freestanding (010)-oriented HfO₂ thin film 6 cation layers thick, cut from the ferroelectric orthorhombic Pca2_1 phase, c as the polar axis, 1 surface oxygen exchanged one-for-one for NH on each side per 26 Å² cell by LDA on r2SCAN+rVV10 geometries (remark: not checked against measurements; the bare film is only metastable) -> ΔE_rxn of the bare slab with NH₃, evolving H₂O, per O exchanged for NH (negative if exothermic) 1.302 eV
freestanding (001)-oriented tetragonal Hf₀.₅Zr₀.₅O₂ (P42/nmc) thin film with a thickness of 6 cation layers, indexing cell 3.6 × 3.6 × 5.2 Å, alternate-plane Hf/Zr order, substitution per face: 1 NH for O per 26 Å² by r2SCAN+rVV10 (remark: not checked against measurements; the bare film is only metastable; it may have no barrier to the lower form; only metastable) -> ΔE_rxn of the bare slab with NH₃, evolving H₂O, per O exchanged for NH (negative if exothermic) 1.029 eV
freestanding (100)-oriented ZrO₂ thin film 6 cation layers thick, cut from the ferroelectric orthorhombic Pca2_1 phase, top and bottom surfaces each with 2 adsorbed NH₃ per 26 Å² cell, polar direction c by r2SCAN+rVV10 (remark: not checked against measurements; the bare film is only metastable) -> energy of adsorption on the initially bare film, per NH₃ (negative when energetically favoured) -0.999 eV
a free-standing (0001) film of 6 cation layers cut from wurtzite (P63mc) ZnO, 2×2 cell, with 2 × (F⁻ added on the positive face and H⁺ added on the negative face) per 36 Å² cell by r2SCAN+rVV10 (remark: not checked against measurements; the bare film is only metastable) -> reaction energy relative to the bare film per pair of charges added to the surfaces, with uptake of HF (negative if favorable) -3.467 eV
theta-Al₂O₃ (001) slab model (space group C2/m, 6 cation layers, no substrate), 2 F for each of 2 O removed from each face per 34 Å² cell, 2×1, Miller indices referred to a 11.8 × 2.9 × 5.6 Å cell by r2SCAN+rVV10 (remark: not checked against measurements) -> E_sub per substitution of 2 F for one O on the pristine slab, using HF and producing H₂O (negative when energetically favoured) -3.148 eV, ΔIP vs. bare film (bulk VBM reference, mean of both surfaces) 0.02 eV